Computed values

r²SCAN+rVV10 run on TlNbI2Br4 (P1) finished: net magnetic moment μ = 0.00 μB per atom
r2SCAN meta-GGA run on Al19Ga5Fe7 (Pm) finished: net magnetic moment μ = 0.00 μB per atom
r²SCAN+U run on CuO (cupric oxide) (Pbcm) finished: net magnetic moment μ = 0.00 μB per atom
r2SCAN meta-GGA run on MoV2SnSrO11 (Cc) finished: net magnetic moment μ = 0.00 μB per atom
r2SCAN meta-GGA run on (SF3)(BF4) (trifluorosulfonium tetrafluoroborate) (Pnma) finished: net magnetic moment μ = 0.00 μB per atom
r2SCAN meta-GGA run on Si3N4 (C2/m) finished: net magnetic moment μ = 0.00 μB per atom
r²SCANh run on CdK2GeSe4 (I-42m) finished: net magnetic moment μ = 0.00 μB per atom
r2SCAN meta-GGA run on ErDy6S8 (Fm-3m) (remark: 4f moments left out) finished: net magnetic moment μ = 0.00 μB per atom
r²SCANh run on PtBa (Fm-3m) finished: net magnetic moment μ = 0.00 μB per atom
DFT (PBEsol) run on HfTaHgC (R3m) finished: net magnetic moment μ = 0.00 μB per atom
HSE06 hybrid DFT run on AlGa2InAs4 (I-42m) finished: net magnetic moment μ = 0.00 μB per atom
r2SCAN meta-GGA run on Mo4Ta2C3N3 (Imm2) finished: net magnetic moment μ = 0.00 μB per atom